{"formula": "tetragonal IrLaScSr2", "sg": "P4/mmm", "xc": "HSE06", "mean density of states in a window of roughly ±0.2 eV centred on E_F [states/eV per atom]": 0.867, "Voigt–Reuss–Hill shear modulus [GPa]": 17.97, "E_VRH [GPa]": 46.32, "single-crystal elastic constant C11 [GPa]": 64.10, "single-crystal elastic constant C12 [GPa]": 12.14, "single-crystal elastic constant C13 [GPa]": 21.79}
{"formula": "tetragonal In2Ru3Ta", "sg": "P4/mmm", "xc": "r2SCAN", "mean density of states in a window of roughly ±0.2 eV centred on E_F [states/eV per atom]": 0.404}